[HSE06] Co3VS4 in P-43m, cubic: V/N = 17 Å³ per atom
[r2SCAN+rVV10] MgBeZnSe3 in P3m1: V/N = 22 Å³ per atom